DFT results

intermetallic MgGa3 (Pm-3m), (111) surface plane, 4.8 Å film by DFT-r2SCAN => work function 3.95 eV
intermetallic IrCo2AgAl4 (R-3m), (11-20) surface plane, 6.3 Å film by DFT-PBEsol => work function 4.90 eV
NiAu5Cu6 (Cmmm), (010) surface, 17.5 Å film by DFT-PBEsol => work function 5.01 eV
intermetallic PtNi2 (Cmcm), (001) surface plane, 9.2 Å film by DFT-r2SCAN => work function 5.13 eV
intermetallic Ba5Sr4Mg (P4/mmm), (110) surface plane, 9.2 Å film by DFT-HSE06 => work function 2.46 eV
intermetallic Y2ZnIn, (110)-oriented film, about 10 Å thick by SG4 => work function 3.57 eV
ruthenium niobium oxide (RuNbO4) (P-421m), (100) surface plane, 4.8 Å film by DFT-PBEsol => work function 5.82 eV
hafnium bismuth telluride (HfBiTe) (R-3m), 2D form, 2 layers by r2SCAN+D3(BJ) => work function 4.80 eV
ruthenium (R-3m), (11-20) surface plane, 6.7 Å film by SG4 => work function 4.41 eV; vs observed: Ru (hcp, P63/mmc): work function 4.8 eV (polycrystal)
intermetallic CaCo2Sn2 (I4/mmm), (101) surface plane, 3.9 Å film by DFT-r2SCAN => work function 4.33 eV
Nb2Ru3In (P4/mmm), (110) surface, 6.7 Å film by DFT-PBEsol => work function 4.65 eV
intermetallic Sc5Co (C2/m), (100) surface plane, 10.1 Å film by DFT-PBEsol => work function 3.20 eV
hafnium niobium nickel silicide (HfNbNiSi2) (C2/m), (010) surface plane, 3.8 Å film by N12 => work function 4.13 eV
intermetallic Sr4Ca3 (I4/mmm), (110) surface plane, 9.7 Å film by optB88-vdW (remark: doubtful) => work function 2.56 eV
VSiSb (P4/nmm), (100) surface plane, 7.0 Å film by DFT-PBEsol => work function 4.50 eV
HfSTe, Br substituting for S (Br_{S}) in a sheet, 12.5% Br by DFT-r2SCAN => work function 4.63 eV
intermetallic Fe2Co (P-3m1), (10-10) surface plane, 13.7 Å film by DFT-r2SCAN => work function 4.32 eV
intermetallic Ag5Al, (11-20)-oriented film, about 9 Å thick ({110} on the underlying cubic axes) by DFT-r2SCAN => work function 4.24 eV
titanium tin nitride (Ti2SnN) (R3m), (11-20) surface plane, 7.7 Å film by DFT (LDA) => work function 3.78 eV
intermetallic CaMgGa2Al (I-4m2), (100) surface plane, 6.4 Å film by MS0 => work function 3.81 eV
intermetallic Hf3Co2Au3 (P-62m), (10-10) surface plane, 6.0 Å film by HSE12s => work function 3.89 eV
vanadium iridium carbide (V2IrC), (11-20)-oriented film, about 7 Å thick (on the ordered crystal's own axes), with Co for the outermost Ir by DFT-PBEsol => work function 4.00 eV
intermetallic MgPtIn (F-43m), (110) surface plane, 11.1 Å film by DFT-r2SCAN => work function 4.05 eV
Y3C2 (P-3m1), (11-20) surface, 5.4 Å film by DFT-r2SCAN => work function 2.59 eV
Fe7Co (I4/mmm), (100) surface, 7.9 Å film by DFT-HSE06 => work function 4.72 eV
Sc4FeTe (C2/c), (001) surface, 5.1 Å film by DFT-r2SCAN => work function 3.20 eV
titanium antimonide (Ti5Sb3) (I4/mcm), (101) surface plane, 9.6 Å film by DFT-HSE06 => work function 4.09 eV
ScIrGa (Pnma), (001) surface, 7.5 Å film by DFT-PBEsol => work function 3.56 eV
tantalum molybdenum selenide (TaMoSe4), 2D form by DFT-r2SCAN => work function 5.58 eV
iridium palladium silicide (IrPdSi2) (Pmc21), (010) surface plane, 12.1 Å film by HSEsol (remark: doubtful) => work function 4.42 eV
Ti8Ir2Ga (C2/m), (001) surface, 11.9 Å film by HISS => work function 3.42 eV
intermetallic TiNi2Ga (P4/mmm), (110) surface plane, 6.4 Å film by DFT-r2SCAN => work function 4.47 eV